Simulation summary

| formula | case | method | remark | BE(Hf 4f7/2) relative to E_vac of the surface prior to adsorption (single-line experimental calibration) [eV] |
|---|---|---|---|---|
| clean (-111) face of HfO2 in the monoclinic phase | surface Hf atom (bonded to 6 O, and to F of the adsorbate; 1.1 Å below the adsorbate-free surface's top heavy atom; one of 3 alike) beside reacted TaF5 (split into F4Ta (on Hf and O) and F (on Hf)), adsorbed at a surface density of 0.76 × 10¹⁴ per cm² | PBEsol ΔSCF on r²SCAN+rVV10 geometries | its lab check passed, but had no case like this; its calibration, in a metal, may not carry over; other products may be lower; less sure for a transition metal in a compound | 21.29 |